{"formula": "triclinic PtSi3As2", "sg": "P1", "xc": "r2SCAN meta-GGA", "cv at 298 K [kJ/(kg K)]": 0.301}